DFT results

CaLi$_2$PH in Cmcm, at the lattice parameters of Li$_2$SrPH
functional: r2SCAN+rVV10
remark: doubtful
hole mass (harmonic mean over directions): 0.477 m_e